Simulation summary

Compound	Symmetry	Case	Method	Remark	Result
orthorhombic SrPb₂Zr₃O₉	No. 38	-	MACE-MPA-0 (machine-learned potential)	without LO-TO splitting	maximum zone-center phonon frequency (no LO-TO splitting) 757 1/cm
cubic perovskite CsCaCl₃	No. 221	-1.5% biaxial strain in the (110) plane	LDA	-	calculated band gap 5.1 eV